Computed values

Formula	Symmetry	Case	Theory	Remark	Result
YK₂SbTe₄	P2/m, No. 10	neutral V(Y) defect, 32-atom cell	BLYP	doubtful: the moment doesn't fit the electron count, so bands are partly filled on this k-mesh	total spin magnetic moment of the cell 2.042 Bohr magnetons; largest atomic spin magnetic moment 0.200 Bohr magnetons
monoclinic LaTaO4	P21/c	Sc substituting for Ta, 1 in 4	mBEEF	-	total spin magnetic moment of the cell 2 Bohr magnetons; largest atomic spin magnetic moment 0.617 Bohr magnetons
InScY₂N₄	Pmm2, No. 25	Cd(In) defect, 1 in 4	DFT (LDA)	doubtful	total spin magnetic moment of the cell 0.376 Bohr magnetons; largest atomic spin magnetic moment 0.071 Bohr magnetons
cesium hexabromouranate(IV)	Fm3̄m, No. 225	Gd(U) defect, 1 in 4	DFT (r2SCAN)	-	total spin magnetic moment of the cell 12 Bohr magnetons; largest atomic spin magnetic moment 6.760 Bohr magnetons
Li2CdGeO4	Pmn21	Bi substituting for Ge, 1 in 4	DFT (r2SCAN)	-	total spin magnetic moment of the cell 1 Bohr magnetons; largest atomic spin magnetic moment 0.199 Bohr magnetons
ZnIn3AsSe4	P1	Hf substituting for In (site 2 of 3), 1 in 12	vdW-DF-cx	doubtful: the moment doesn't fit the electron count, so bands are partly filled on this k-mesh	total spin magnetic moment of the cell 0.816 Bohr magnetons; largest atomic spin magnetic moment 0.360 Bohr magnetons
ZnAg₂Cl₄	I4̄, No. 82	Se(Cl) defect, 5% Se	DFT (LDA)	-	total spin magnetic moment of the cell 1 Bohr magnetons; largest atomic spin magnetic moment 0.511 Bohr magnetons
TaHfScO₆	P4₂nm, No. 102	neutral V(Hf) defect, 36-atom cell	r²SCAN+D3(BJ)	-	total spin magnetic moment of the cell 4 Bohr magnetons; largest atomic spin magnetic moment 1.056 Bohr magnetons
akimotoite (magnesium metasilicate)	R3̄, No. 148	W(Mg) defect, 1 in 14	DFT (r2SCAN)	-	total spin magnetic moment of the cell 2 Bohr magnetons
In₄P₂AsSb	P4̄m2, No. 115	Si(Sb) defect, 1 in 4	HSEsol	doubtful	total spin magnetic moment of the cell 0.999 Bohr magnetons; largest atomic spin magnetic moment 0.153 Bohr magnetons
beta-gallium(II) selenide	-	Nb(Se) defect, 1 in 16	DFT (LDA)	doubtful	total spin magnetic moment of the cell 0.176 Bohr magnetons; largest atomic spin magnetic moment 0.086 Bohr magnetons
monoclinic zinc tungstate	-	Ru(W) defect, 1 in 4	DFT (LDA)	-	total spin magnetic moment of the cell 2 Bohr magnetons; largest atomic spin magnetic moment 1.074 Bohr magnetons